Q: What does r²SCAN+rVV10 give for an MFM capacitor at V = 0 (film: Pca21 Hf$_{0.5}$Zr$_{0.5}$O$_2$ (001), both electrodes: W (110)) (8 cation planes thick, ordered alloy, bcc W strained to fit the film, abrupt single-domain model, polarization counted from cubic fluorite, with 1/6 O removed for each outermost cation at its top interface, polarized toward the top interface, at the interface that the polarization points toward) (remark: not checked against measurements)?
A: The areal density of contacts from the film's O to the electrode's W is 7.6 per nm², the shortest length of contacts from the film's O to the electrode's W is 2.03 Å, the mean length of contacts from the film's O to the electrode's W is 2.11 Å, the areal density of contacts from the film's Zr to the electrode's W is 15.1 per nm², the shortest length of contacts from the film's Zr to the electrode's W is 2.79 Å and the mean length of contacts from the film's Zr to the electrode's W is 3.23 Å.

Task: estimate the r2SCAN result for S at the Σ5 (210)[001] symmetric tilt grain boundary in fcc Ir (substituting for Ir 0.6 Å from the boundary plane, one solute atom per 0.83 nm²) (remark: this method missed its lab check; the solute relaxes over 1 Å off that site).
Answer: segregation energy from a substitutional site in bulk Ir (negative if bound) -1.52 eV

Task: estimate the rev-vdW-DF2 on r²SCAN+rVV10 geometries result for Pd adatom on freestanding 1H-MoS$_2$ (monolayer, ε = 6% biaxial tension) with one S vacancy on each side, nearest to each other (remark: the same calculation in r2SCAN+rVV10 missed its lab check).
Answer: binding energy (at its deepest site, against the free atom, positive if bound) 4.40 eV, energy relative to the free atom (at the transition state for passing through) -4.03 eV, energy relative to an adatom on the pristine sheet (at its deepest site) -1.72 eV and energy relative to an adatom on the pristine sheet (at the transition state for passing through) -1.35 eV

Task: estimate the r2SCAN result for a Ga atom (bonded to 5 O; 2.76 Å from the defect) at interstitial H (charge -1; as H on metal; nearest metals Ga at 1.6 Å, Ga at 2.0 Å, Ga at 2.8 Å, In at 3.2 Å and In at 3.2 Å) in a-InGaO (In:Ga = 1:1) (remark: such values missed their lab check; a learned potential made the glass; usually not the lowest form at this charge).
Answer: quadrupole coupling C_Q of ⁷¹Ga -13.0 MHz and field-gradient asymmetry η 0.86

Task: estimate the LAK on r²SCAN geometries result for an O atom (bonded to 2 In and 1 Ga; 3.77 Å from the defect) at an O vacancy (charge +2; the missing O was bonded to 2 In, 1 Ga and 1 Zn; nearest metals Ga at 1.7 Å, Zn at 2.1 Å, In at 2.4 Å, In at 2.5 Å and In at 3.5 Å) in amorphous In-Ga-Zn-O (In:Ga:Zn = 2:3:1) (remark: such values missed their lab check; a learned potential made the glass; includes a lasting rearrangement of the glass).
Answer: quadrupole coupling C_Q of ¹⁷O 4.86 MHz

Q: What does r²SCAN ΔSCF on r²SCAN+rVV10 geometries give for a P atom (bonded to 3 Cl, and to Si of the surface) of intact adsorbed PCl3 on unpassivated silicon (100) in the p(2×2) tilted-dimer structure (0.85 nm⁻² coverage) (remark: its lab check passed, but had no case like this; at best metastable, as a reacted form is lower; less sure, as electrons probably drifted into a level that the hole pulls down)?
A: The core-level P 2p3/2 binding energy (from the vacuum level of the adsorbate-free surface, calibrated to one measured line) is 138.13 eV.

Q: What does r2SCAN give for an O atom (neighbours Ga at 1.82 Å (which has 3 O), Ga at 1.87 Å (4 O), Zn at 1.96 Å (4 O); 2.89 Å from the defect) at an O vacancy (charge +1; the missing O was bonded to 3 Ga; nearest metals Ga at 1.7 Å, Ga at 1.9 Å, Ga at 2.2 Å, Ga at 3.4 Å and Ga at 3.5 Å) in amorphous In-Ga-Zn-O (In:Ga:Zn = 1:3:2) (remark: a learned potential made the glass; this form is never the stable one in HSE06)?
A: The net s spin on the atom (in its PAW sphere) is 0.004 electrons and the net p spin on the atom (in its PAW sphere) is 0.058 electrons.

Q: What does r2SCAN give for an In atom (bonded to 6 O at 2.15 to 2.45 Å) in low-density a-InGaZnO$_4$ model with ρ = 5.53 g·cm⁻³ (quenched, defect-free, sample ID 6) (remark: such values missed their lab check, which had only other elements; a learned potential made the glass)?
A: The quadrupole coupling C_Q of ¹¹⁵In is 214 MHz and the field-gradient asymmetry η is 0.45.